| Compound | Space group | Case | Theory | Calculated energy gap [eV] | measured |
|---|---|---|---|---|---|
| PtNbSi | No. 62 | - | HSE12 | 0.00 | - |
| Y₃Se₂ (101̄1) | No. 167 | 14.2 Å film | hybrid DFT (HSE06) | 0.00 | - |
| Ra2Si | Fm-3m | (311) surface, 9.7 Å film | HSE12s | 0.00 | - |
| PdBaSiGe₂ (100) | No. 107 | 4.5 Å film | hybrid DFT (HSE06) | 0.00 | - |
| Y2Pt2In | P4/mbm | (100) surface, 15.4 Å film | r²SCAN+SOC | 0.00 | - |
| Zr6Ga2Al | - | (10-10) film, about 13 Å thick (on the ordered crystal's own axes), with Si for the outermost Ga | hybrid DFT (HSE06) | 0.00 | - |
| In₂NbHf₅ (100) | No. 139 | 10.8 Å film | hybrid DFT (HSE06) | 0.00 | - |
| ZrS₂ | No. 166 | two-dimensional structure, 3 layers | HISS | 2.25 | bulk ZrS2 (phase not stated): band gap 1.68 eV (indirect) |
| RaCa2As2 | P-3m1 | - | DFT (LDA) | 1.40 | - |
| Ti₃Zr₃GeSi₂ (101̄0) | No. 189 | 12.2 Å film | DFT-PBEsol | 0.00 | - |
| AlZnZr₂ | - | film, in (100) orientation,, about 11 Å thick ({110} on the underlying tetragonal axes), with Ga for the outermost Al | hybrid DFT (HSE06) | 0.00 | - |
| RhWTi₂ (110) | No. 123 | 8.7 Å film | r²SCAN+rVV10 | 0.00 | - |
| NbScSr₂O₆ (010) | No. 14 | 5.7 Å film | hybrid DFT (HSE06) | 4.51 | - |
| TiCs₂F₄Cl₂ | No. 12 | - | HISS+SOC | 5.62 | - |
| W₄VSi₃ (101) | No. 140 | 10.7 Å film | HSE12s | 0.00 | - |
| HgMg₂S₃ (010) | No. 43 | 6.1 Å film | HSE12 | 3.64 | - |